## Mg2Al2Te4Se [P-3m1]
vdW-DF2 results
lowest optical phonon at the zone centre (negative if imaginary): -31.52 cm⁻¹